Simulation summary

According to r2SCAN, tetragonal Ta₂Ga₅ (No. 127) has an imaginary dielectric function ε_2 (interband only) at 0.5 eV of 46, an imaginary dielectric function ε_2 (interband only) at 0.75 eV of 45, an imaginary dielectric function ε_2 (interband only) at 1 eV of 41, an imaginary dielectric function ε_2 (interband only) at 1.25 eV of 32, an imaginary dielectric function ε_2 (interband only) at 1.5 eV of 34 and an imaginary dielectric function ε_2 (interband only) at 2 eV of 23.